Simulation summary

[DFT-LDA] SiSn (I-4m2): volume per atom = 20.6 Å^3/atom
[r2SCAN+D3(BJ)] C12H16CdN2S8 (C2/m), +1.6% biaxial strain in the (010) plane: volume per atom = 13.7 Å^3/atom
[r2SCAN meta-GGA] monoclinic HfZr2O (C2), P = 12 GPa: volume per atom = 16.4 Å^3/atom
[DFT-LDA] tetragonal V2B (I4/mcm), P = 10 GPa: volume per atom = 9.7 Å^3/atom
[LAK] InSe2 (P1): volume per atom = 31.7 Å^3/atom
[GGA-PBEsol] HfZr2PdNi3Sb4 (Pm), -1.6% biaxial strain in the (001) plane: volume per atom = 18.5 Å^3/atom
[B3PW91] Ba2HfO4 (I4/mmm): volume per atom = 16.6 Å^3/atom
[GGA-PBEsol] orthorhombic Tl3GaAlSb5 (Imm2), +1.6% (010) biaxial strain: volume per atom = 34.0 Å^3/atom